DFT results

Crystal  Space group  System  Theory  Remark  Density [g/cm³]  Volumetric strain with respect to the ideal crystal with an equal number of sites (error bar of at least 0.5 percentage points) [%]
cubic cobalt disilicide  Fm-3m, cubic  randomly distributed substitutional Ir on Co sites, 36% of Co sites, equivalent to 12.1 per 100 total lattice sites  DFT-PBEsol  a cell changed shape, which a film might not allow  6.74  7.2